Within HSE06 ΔSCF on r2SCAN geometries, a Zn atom (neighbours O at 1.80, 1.88 and 2.20 Å; nearest metal Zn at 2.90 Å; 2.41 Å from the defect) at an O vacancy (charge +2; the missing O was bonded to 2 Ga and 3 Zn; nearest metals Zn at 2.1 Å, Ga at 2.2 Å, Zn at 2.4 Å, Zn at 2.4 Å and Ga at 2.8 Å) in low-density a-InGaZnO4 (ρ = 5.53 g/cm³) (remark: not checked against measurements; a learned potential made the glass; includes a lasting rearrangement of the glass; without the cell's charged background, about 0.2 eV higher per unit of positive charge) is found to have an E_B(Zn 2p) − ⟨E_B(Zn 2p, defect-free film)⟩ of 0.98 eV.